Calculated properties

tetragonal MgHgSn$_{2}$As$_{4}$ in I$\bar{4}$, #82 by r2SCAN+rVV10 -> surface energy γ of the lowest-energy face in its most stable termination 0.62 J/m²
tetragonal ZrTaSb in I4/mmm, #139 by PBEsol -> surface energy γ of the lowest-energy face in its most stable termination 0.93 J/m², electron work function for the energetically most favorable surface orientation and termination 4.24 eV
tetragonal YTiSi in P4/nmm, #129 by optB86b-vdW -> surface energy γ of the lowest-energy face in its most stable termination 0.99 J/m², electron work function for the energetically most favorable surface orientation and termination 3.13 eV
tetragonal LaSbTe in P4/nmm, #129 by r2SCAN+rVV10 -> surface energy γ of the lowest-energy face in its most stable termination 0.48 J/m², electron work function for the energetically most favorable surface orientation and termination 5.53 eV
Ta6MoFe in I4/mmm by r2SCAN -> surface energy γ of the lowest-energy face in its most stable termination 2.69 J/m², electron work function for the energetically most favorable surface orientation and termination 4.70 eV
cubic MgIn$_{3}$ in Pm$\bar{3}$m, #221 by r2SCAN -> surface energy γ of the lowest-energy face in its most stable termination 0.35 J/m², electron work function for the energetically most favorable surface orientation and termination 3.88 eV
orthorhombic Lu$_{2}$Ni$_{2}$GaGe$_{3}$ in Amm2, #38 by r2SCAN -> surface energy γ of the lowest-energy face in its most stable termination 0.82 J/m², electron work function for the energetically most favorable surface orientation and termination 3.97 eV
FeSi-type PtAl by r2SCAN -> surface energy γ of the lowest-energy face in its most stable termination 1.55 J/m², electron work function for the energetically most favorable surface orientation and termination 4.48 eV